Simulation summary

[rev-vdW-DF2] reaction Mo(acac)3(g) + 18 N2O(g) → Mo(s) + 9 CO2(g) + 6 CO(g) + 21/2 H2(g) + 18 N2(g), acac: acetylacetonate (remark: this method missed its lab check, putting depositions too far uphill): electronic reaction energy = -29.83 eV, reaction free energy with each gas at 1 bar (200 °C) = -49.51 eV, reaction free energy with each gas at 1 bar (300 °C) = -52.94 eV, reaction free energy with each gas at 1 bar (400 °C) = -56.42 eV